compound; symmetry; system; functional; remark; result
(112̄0) Ga₂CO surface; R3m; 6.6 Å slab; PBEsol; -; "average nearest-neighbor distance 1.912 Å; z_max − z_min of the slab's atomic positions 5.416 Å; minimum distance between any two atoms 1.872 Å"
(110) NbNO surface; I4₁md; 5.6 Å slab; PBEsol; doubtful: it includes the strain energy of another functional's geometry; surface energy per unit area 1.26 J m-2
ordered Mg₀.₂₅Cd₀.₇₅O; Pm; -; WC; -; formation energy from the elements -1.46 eV per atom
In₄B₂As₃P₃; P1; -; PBE+D4; doubtful: it includes the strain energy of another functional's geometry; mixing enthalpy with respect to Imm2 In₂BAs₃ and Imm2 In₂BP₃ -20.70 meV atom⁻¹